First-principles data

RPBE//r2SCAN+rVV10 gives the reaction Hf* + 4 F* + 3 C2H6(g) → Hf vacancy + HfF(C2H5)3(g) + 3 HF(g) at a top Hf atom (originally bonded to already come out onto the surface, 6.3 Å from its site, and has 6 F) on fluorinated ($\bar{1}$11)-oriented slab of monoclinic HfO$_2$ with 18.3 × 10¹⁴ fluorine atoms per cm² (in a rebuilt form of the surface, 1.31 nm² cell) (remark: r2SCAN+rVV10 missed its lab check on which materials etch; the surface has many rebuilt forms, and lower ones may exist; the surface is metastable, as it has a lower form) an overall ΔE per removed atom of 8.52 eV.
r2SCAN+rVV10 predicts that the etch reaction PdCl2(s) + 2 CO(g) → PdCl2(CO)2(g) of PdCl$_2$(s) [Pnnm] has an overall ΔE per removed atom of -0.37 eV.
r2SCAN+rVV10 gives the reaction Zr* + 4 F* + 2 SiCl4(g) → ZrF2Cl2(g) + 2 SiFCl3(g) at the added Zr atom (originally bonded to 6 F) on β-ZrF$_4$(100) with one additional formula unit of ZrF$_4$ (1.54 nm² cell) (remark: this method missed its lab check on which materials etch) an overall ΔE per removed atom of 1.34 eV.
rev-vdW-DF2//r2SCAN+rVV10 predicts that the reaction Al* + 3 F* + CH3OH(g) → Al vacancy + AlF2(OCH3)(g) + HF(g) at a top Al atom (originally bonded to 3 O and 3 F) on fluorinated α-phase Al$_2$O$_3$(0001) with 15.3 F per square nanometre (1.37 nm² cell) (remark: r2SCAN+rVV10 missed its lab check on which materials etch) has an overall ΔE per removed atom of 4.47 eV.
HSE06-D3(BJ)//r2SCAN+rVV10 predicts that the reaction Hf* + 4 Cl* + PMe3(g) → Hf vacancy + HfCl4(PMe3)(g) at a top Hf atom (originally bonded to 4 O and 3 Cl) on chlorinated m-HfO$_2$($\bar{1}$11) with 9.2 Cl/nm² (1.31 nm² cell) (remark: not checked against measurements; includes the strain of a crowded layer; may include a rearrangement of the surface) has an overall ΔE per removed atom of 0.73 eV.
r2SCAN+rVV10 predicts that the reaction Zr* + 4 F* + Hacac(g) → ZrF3(acac)(g) + HF(g) at the added Zr atom (originally bonded to 6 F) on β-ZrF$_4$(100) with one additional formula unit of ZrF$_4$ (1.54 nm² cell) (remark: this method missed its lab check on which materials etch) has an overall ΔE per removed atom of 1.81 eV.
HSE06-D3(BJ)//r2SCAN+rVV10 gives the reaction Zn* + 2 F* + Al(CH3)3(g) → Zn vacancy + ZnF(CH3)(g) + AlF(CH3)2(g) at a top Zn atom (originally bonded to 5 F) on ZnF$_2$(110) facet (1.65 nm² cell) (remark: r2SCAN+rVV10 missed its lab check on which materials etch) an overall ΔE per removed atom of 2.10 eV.
rev-vdW-DF2//r2SCAN+rVV10 predicts that the reaction La* + 3 F* + Hacnac(g) → La vacancy + LaF2(acnac)(g) + HF(g) (acnac = 4-iminopent-2-en-2-olate) at a top La atom (originally bonded to 9 F) on LaF$_3$(0001) facet (1.33 nm² cell) (remark: r2SCAN+rVV10 missed its lab check on which materials etch) has an overall ΔE per removed atom of 5.38 eV.
rev-vdW-DF2//r2SCAN+rVV10 gives the etch reaction MgCl2(s) + en(g) → MgCl2(en)(g) (en = ethylenediamine) of MgCl$_2$(s) [R-3m] (remark: only r2SCAN+rVV10 has a lab check's verdict) an overall ΔE per removed atom of 0.30 eV.
RPBE//r2SCAN+rVV10 gives the reaction Ru* + 3 HCOOH(g) → Ru(HCOO)3(g) + 1.5 H2(g) at the added Ru atom (originally bonded to 3 Ru) on Ru(0001) with a single adatom (1.57 nm² cell) (remark: not checked against measurements; its electronic state is in doubt) an overall ΔE per removed atom of 1.07 eV.
r2SCAN+rVV10 predicts that the etch reaction Rh(s) + 2 Hhfac(g) → Rh(hfac)2(g) + H2(g) of Rh (bulk) [Fm-3m] has an overall ΔE per removed atom of 1.67 eV.
HSE06-D3(BJ)//r2SCAN+rVV10 predicts that the reaction Al* + 3 F* + 2 Ga(NMe2)3(g) → Al vacancy + AlF(NMe2)2(g) + 2 GaF(NMe2)2(g) at a top Al atom (originally bonded to 5 F) on α-AlF3(01-12) at its fivefold site (1.92 nm² cell) (remark: r2SCAN+rVV10 missed its lab check on which materials etch) has an overall ΔE per removed atom of 5.75 eV.
r2SCAN+rVV10 predicts that the etch reaction Ir(s) + 2 Hhfac(g) → Ir(hfac)2(g) + H2(g) of bulk Ir [Fm-3m] has an overall ΔE per removed atom of 2.51 eV.
ωB97M-V//r2SCAN+rVV10 gives the reaction Ga* + 3 F* + 2 CH3COOH(g) → Ga vacancy + GaF(CH3COO)2(g) + 2 HF(g) at a top Ga atom (originally bonded to 3 F and 2 O) on β-Ga$_2$O$_3$(010) slab with a fluorinated surface holding 11.6 F per nm² (1.37 nm² cell) (remark: r2SCAN+rVV10 missed its lab check on which materials etch; the surface is metastable, as it has a lower form) an overall ΔE per removed atom of 4.19 eV.
r2SCAN+rVV10 predicts that the reaction Hf* + 4 F* + 2 HCOOH(g) → Hf vacancy + HfF2(HCOO)2(g) + 2 HF(g) at a top Hf atom (originally bonded to 6 F) on a-HfF$_4$ (1.39 nm² cell) (remark: this method missed its lab check on which materials etch; one site of one small amorphous model) has an overall ΔE per removed atom of 3.28 eV.
RPBE//r2SCAN+rVV10 gives the etch reaction LiF(s) + 2 PMe3(g) → LiF(PMe3)2(g) of LiF(s) [Fm-3m] (remark: only r2SCAN+rVV10 has a lab check's verdict) an overall ΔE per removed atom of 1.33 eV.
RPBE//r2SCAN+rVV10 gives the reaction In* + 3 F* + 2 CH3OH(g) → In vacancy + InF(OCH3)2(g) + 2 HF(g) at a top In atom (originally bonded to 6 F) on InF$_3$(01$\bar{1}$2) facet (1.17 nm² cell) (remark: r2SCAN+rVV10 missed its lab check on which materials etch) an overall ΔE per removed atom of 4.03 eV.
rev-vdW-DF2//r2SCAN+rVV10 gives the etch reaction NiCl2(s) + 2 NH3(g) → NiCl2(NH3)2(g) of bulk NiCl2 [R-3m] (remark: only r2SCAN+rVV10 has a lab check's verdict; another spin state is close in energy) an overall ΔE per removed atom of -0.57 eV.
r2SCAN+rVV10 gives the reaction Zn* + 2 F* + 2 Htfac(g) → Zn vacancy + Zn(tfac)2(g) + 2 HF(g) (tfac = trifluoroacetylacetonate) at a top Zn atom (originally bonded to 4 F and 1 O) on fluorinated wz-ZnO(10$\bar{1}$0), 11.9 F nm⁻² (1.34 nm² cell) (remark: this method missed its lab check on which materials etch; the surface is metastable, as it has a lower form) an overall ΔE per removed atom of 1.59 eV.
HSE06-D3(BJ)//r2SCAN+rVV10 gives the reaction Mn* + 2 Cl* + 2 CO(g) → Mn vacancy + MnCl2(CO)2(g) at a top Mn atom (originally bonded to 5 Cl) on MnCl$_2$(10$\bar{1}$4) facet (1.58 nm² cell) (remark: not checked against measurements; another spin state is close in energy) an overall ΔE per removed atom of 2.35 eV.
HSE06-D3(BJ)//r2SCAN+rVV10 gives the etch reaction 1/2 In2O3(s) + 3 Htfac(g) → In(tfac)3(g) + 1.5 H2O(g) (tfac = trifluoroacetylacetonate) of In$_2$O$_3$(s) [Ia-3] (remark: only r2SCAN+rVV10 has a lab check's verdict) an overall ΔE per removed atom of 0.09 eV.
HSE06-D3(BJ)//r2SCAN+rVV10 gives the etch reaction SnO2(s) + 4 CH3OH(g) → Sn(OCH3)4(g) + 2 H2O(g) of bulk SnO2 [P42/mnm] (remark: only r2SCAN+rVV10 has a lab check's verdict) an overall ΔE per removed atom of 2.16 eV.
ωB97M-V//r2SCAN+rVV10 predicts that the reaction Sc* + 3 F* + Hacac(g) → Sc vacancy + ScF2(acac)(g) + HF(g) at a top Sc atom (originally bonded to 6 F) on ScF$_3$ (100) facet at its site of sixfold coordination (1.62 nm² cell) (remark: r2SCAN+rVV10 missed its lab check on which materials etch; includes a rearrangement of the surface; the vacancy's form may be peculiar to r2SCAN+rVV10) has an overall ΔE per removed atom of 3.63 eV.
rev-vdW-DF2//r2SCAN+rVV10 gives the reaction Sn* + 4 F* + HNMe2(g) → Sn vacancy + SnF3(NMe2)(g) + HF(g) at a top Sn atom (originally bonded to 6 F) on SnF$_4$(001) facet (1.65 nm² cell) (remark: r2SCAN+rVV10 missed its lab check on which materials etch) an overall ΔE per removed atom of 3.53 eV.